Computed values

Compound & Symmetry & Method & Average volume per atom [Å^3/atom] \\
\hline
InGaAs$_2$ & R$\bar{3}$m & DFT-PBEsol & 20.6 \\